According to HSE06, Na3Ca3P2Sb (No. 189) has a calculated minimum direct band gap of 1.325 eV and a hole effective mass (harmonic mean over directions) of 0.406 m_e.
According to r2SCANh, YAlO3 (P21/m) has a calculated minimum direct band gap of 5.958 eV.
At the DD-RSH-CAM+SOC level, Cs2TeSOF4 (No. 8) shows a calculated minimum direct band gap of 5.796 eV.
According to HSE06, Sr2GeSiN4 (No. 82) (on the lattice of Ca2GeSiN4) has a calculated minimum direct band gap of 5.329 eV.
According to DSH, NaKHgTe (sodium potassium mercury telluride) (No. 216) has a calculated minimum direct band gap of 1.993 eV.
At the HSE06 level, ZrIrP (zirconium iridium phosphide) (No. 216) shows a calculated minimum direct band gap of 1.604 eV.
At the HSE06 level, Al2PAs (No. 115) (+2.4% uniaxial strain along [001], other dimensions held) shows a calculated minimum direct band gap of 2.226 eV.
According to PBE0@PBE, KLiS (potassium lithium sulfide) (No. 129) (on the lattice of RbLiS) has a calculated minimum direct band gap of 4.543 eV.